SnV [P6/mmm] / PBEsol / volume 19.3 Å³/atom
MnPt2Sn4 [R-3m] / vdW-DF-C09 / density of states within about 0.4 eV of the Fermi level 0.416 states/eV per atom / spin polarisation near the Fermi level -14.07 % / largest spin moment on one atom 3.571 μB
α-PbO [P4/nmm], Cr substituting for Pb, 1 in 16 / r2SCAN+rVV10 (remark: doubtful: differences from other cells or methods may come from unequal k-meshes, smearings or other settings) / largest spin moment on one atom 3.040 μB
Si₄GeSn₃ [P3m1], neutral vacant Ge site, 32-atom host supercell / PBEsol / density of states within about 0.4 eV of the Fermi level 0.246 states/eV per atom
SnZnCu₂Se₄ [I-42m], Cu-site Te, 1 of 8 replaced / PBEsol / calculated gap between filled and empty levels 0.000 eV
cinnabar-type HgTe, Hg-site vanadium, 1 of 12 replaced / PBEsol+SOC / net spin moment of the cell 2.999 μB / largest spin moment on one atom 2.478 μB / largest orbital moment on one atom, in size 0.050 μB
SnCaGeP₂ [R3m] / BEEF-vdW / onset of strong absorption (10 per μm) 1.044 eV / reflectance at 589 nm 43.38 % / extinction coefficient at 589 nm 1.363 / refractive index at 193 nm 0.621 / extinction coefficient at 193 nm 2.018
Pt₂Ti₂Se₅Te₃ [P3m1], Te-site Sb (site 2 of 3), 1 of 9 replaced / HSE06+D3(BJ) / net spin moment of the cell 0.530 μB / largest spin moment on one atom 0.220 μB
AlCuPt₂ [I4/mmm] / AM05 / density of states within about 0.4 eV of the Fermi level 0.256 states/eV per atom
Mg3WRh4 [I4/mmm], neutral Rh-on-W antisite, 32-atom cell / PBEsol / density of states within about 0.4 eV of the Fermi level 0.475 states/eV per atom
Ga₂Zn₅La [Immm] / r2SCAN+D3(BJ)-ATM / density of states within about 0.2 eV of the Fermi level 0.271 states/eV per atom
MnTaTi [I4mm] / r2SCAN / density of states within about 0.2 eV of the Fermi level 0.867 states/eV per atom / mean Fermi velocity 3.367 10⁵ m/s